Crystal  Symmetry  Case  experiment  Theory  Remark  Work function [eV]
Co₂C (100) surface  Pnnm  4.3 Å slab  -  WC  -  4.53
Ru₂B₃ (101̄0) surface  P6₃/mmc  5.0 Å slab  -  r2SCAN+D3(BJ)-ATM  -  5.05
Fe₃C  -  slab model of the (100) surface, thickness: approx. 8 Å  -  revPBE  -  3.54
In₂GaSe₄  -  freestanding sheet  -  PW91  doubtful  4.01
Sn (100) surface  Imma  5.8 Å slab  Sn (I41/amd): work function = 4.4 eV ((100) face)  DFT-PBEsol  -  4.01
MnGe  P213  (001) surface, 9.2 Å film  -  RPBE  -  4.13
ZnAl2  P-3m1  (10-10) surface, 14.5 Å film  -  PBE+D3  -  4.20
Pd₄S (001) surface  P4̄2₁c  8.3 Å slab  -  DFT-r2SCAN  -  4.70
Mn₂IrAu (110) surface  P4/mmm  7.9 Å slab  -  DFT-PBE  not the ground state  4.30
CuFeSe₂ (112̄0) surface  P3m1  5.9 Å slab  -  DFT-PBE  -  5.31
Sr₂MnO₄ (001) surface  I4/mmm  6.3 Å slab  -  DFT-PBE  not the ground state; doubtful  3.35
Cu3Zn  R-3m  (11-20) surface, 3.8 Å film  -  DFT (LDA)  -  4.37
W₂HfMoS₄Se₄  Pm  freestanding sheet, layer count 2  -  r2SCAN+rVV10  doubtful  5.81
LaY3P4  I4/mmm  (100) surface, 11.6 Å film  -  DFT-PBE  -  3.83
HfTiCSi (100) surface  Pmn2₁  6.1 Å slab  -  DFT-r2SCAN  -  3.20
HfZr3N4  Imm2  (100) surface, 4.7 Å film  -  DFT-PBEsol  -  3.66